| crystal | symmetry | case | functional | result |
|---|---|---|---|---|
| SnAg2BeTe4(100) slab | I-42m, no. 121 | 15.1 Å film | r²SCAN | γ$_{surf}$ 0.46 J m-2 |
| Cu2InO4 | I41/a | neutral Cu vacancy, 28-atom cell | r²SCAN | mean outward displacement of first-shell atoms from the defect site 0.209 Å; maximum change in position of a host atom 0.231 Å |